{"compound": "La2IrPd", "space_group": "Amm2, no. 38", "system": "(010) facet, 3.9 Å thin film", "method": "r2SCAN", "surface formation energy [J m-2]": 0.97}
{"compound": "Sr2Au3Ga", "space_group": "Pmm2", "system": "neutral Au vacancy (next to 3 Au), 24-atom cell, from the pure elements", "method": "PET-OMAD-S (machine-learned potential)", "E_f [eV]": 1.13}
{"compound": "MoCoGe4", "space_group": "Pmc2_1, no. 26", "system": "(010) facet, 16.1 Å thin film", "method": "HSE06", "electronic density of states near the Fermi level (within about 0.2 eV) [states/eV per atom]": 0.456}
{"compound": "TiV2WSi8", "space_group": "P2", "system": "neutral V vacancy (10-fold site), 36-atom cell, from the pure elements", "method": "r2SCAN", "E_f [eV]": 3.28}
{"compound": "Sc6CuTe2", "space_group": "P-62m, no. 189", "system": "V_Te^0, supercell of 27 atoms", "method": "HSE06", "electronic density of states near the Fermi level (within about 0.4 eV) [states/eV per atom]": 0.804}
{"compound": "Na3BS3", "space_group": "C2/c", "system": "neutral Na vacancy (site 1 of 2), 28-atom cell, from the pure elements", "method": "r2SCAN", "E_f [eV]": 3.20}
{"compound": "Mn2AuN", "space_group": "R-3m, no. 166", "system": "(11-20) facet, 8.6 Å thin film", "method": "LDA", "electronic density of states near the Fermi level (within about 0.2 eV) [states/eV per atom]": 0.786, "spin polarization near the Fermi level [%]": -19.97, "maximum local spin moment [μB]": 2.685}
{"compound": "PuOF", "space_group": "P4/nmm", "system": "(100) surface, 3.9 Å film", "method": "PBEsol", "surface formation energy [J m-2]": 0.79}